Calculated properties

* the reaction Rh(acac)(CO)2* → Rh(CH3C(O)CHC(CH2)O)(CO)2* + H* on Rh(211) precovered with 5.6 Al per nm², 1.78 nm² cell, acac: acetylacetonate: RPBE//rev-vdW-DF2 (remark: the clean surface's value is doubtful; it binds differently on the clean surface) energy of the transition state less that on the clean surface, both relative to the gas -0.72 eV
* IrF₆* + B* → IrF₅* + BF* on Ir(211) (3.7 B/nm² precoverage), 1.09 nm² cell: optB88-vdW//rev-vdW-DF2 (remark: the same calculation in rev-vdW-DF2 missed its lab check on clean surfaces' barriers; the barrier may be too high, as the path starts above the reactants' lowest state; the clean surface's value is doubtful; it binds differently on the clean surface) energy of the transition state less that on the clean surface, both relative to the gas -0.62 eV
* the reaction Zn(C2H5)2* → Zn(C2H5)* + C2H5* on Ru(0001) precovered with 11.8 F per nm², 1.02 nm² cell: optB88-vdW//rev-vdW-DF2 (remark: the same calculation in rev-vdW-DF2 missed its lab check on clean surfaces' barriers; only an estimate, as no saddle converged; a reactant or product has no intact minimum; the clean surface's value is doubtful; it binds differently on the clean surface) energy of the transition state less that on the clean surface, both relative to the gas -0.85 eV
* decomposition of surface-bound SiH₂Cl₂ to surface-bound SiHCl₂ and H on Si-terminated IrSi(011) (b < a < c) bearing an Ir precoverage of 19.1 per nm², 1.57 nm² cell: RPBE//rev-vdW-DF2 (remark: the saddle is mainly another motion than the bond's breaking; the clean surface's value is doubtful) energy of the transition state less that on the clean surface, both relative to the gas -0.02 eV
* the reaction Mo((CH3)3CN)2(N(CH3)2)2* → Mo((CH3)3CN)2(CH3NCH2)(N(CH3)2)* + H* on Mo(321) precovered with 3.0 N(CH3)2 per nm², 1.67 nm² cell: rev-vdW-DF2 (remark: this method missed its lab check on clean surfaces' barriers; it binds differently on the clean surface; the clean surface's value is doubtful; further bonds break past the saddle) energy of the transition state less that on the clean surface, both relative to the gas 4.60 eV
* elementary step MoF₅(ads) + Si(ads) → MoF₄(ads) + SiF(ads) on Si-terminated tetragonal MoSi₂(112) at a precoverage of 16.9 Si nm⁻², 1.24 nm² cell: r2SCAN+rVV10//rev-vdW-DF2 (remark: the same calculation in rev-vdW-DF2 missed its lab check on clean surfaces' barriers; the layer has a lower arrangement that the search missed; the surface itself rearranges; the layer rearranges into a lower form than its reference; the clean surface was searched harder than the layer) energy of the transition state less that on the clean surface, both relative to the gas 0.91 eV
* reaction Si2H6* → 2 SiH3* on Co/Si-terminated CoSi(100) precovered with 1.3 iPr-amd per nm², 1.56 nm² cell, iPr-amd: N,N'-diisopropylacetamidinate: optB88-vdW//rev-vdW-DF2 (remark: the same calculation in rev-vdW-DF2 missed its lab check on clean surfaces' barriers; the barrier may be too high, as the path starts above the reactants' lowest state; the clean surface's cell may differ in width) energy of the transition state less that on the clean surface, both relative to the gas 0.63 eV
* surface reaction SiH₄_ad → SiH₃_ad + H_ad on Si-terminated Mo₃Si(110) in the presence of 6.7 coadsorbed I per nm², 1.35 nm² cell: optB88-vdW//rev-vdW-DF2 (remark: the same calculation in rev-vdW-DF2 missed its lab check on clean surfaces' barriers; the layer rearranges into a higher form than its reference, and a lower one may exist; it binds differently on the clean surface) energy of the transition state less that on the clean surface, both relative to the gas 1.85 eV